{"compound": "the reaction MoCp(CO)2(NO)* → MoCp(CO)2* + NO* on Mo(110) precovered with 1.1 (Cp) per nm²", "system": "1.75 nm² cell", "method": "RPBE//rev-vdW-DF2", "remark": "it may split as it lands; only an estimate, as no saddle converged", "energy barrier for the surface reaction from the adsorbed initial state [eV]": 0.44}
{"compound": "CH3CH2CHC(ads) → CH3CHCHC(ads) + H(ads) on the Ru(10-15) surface", "method": "rev-vdW-DF2", "remark": "this method missed its lab check", "energy barrier for the surface reaction from the adsorbed initial state [eV]": 0.08}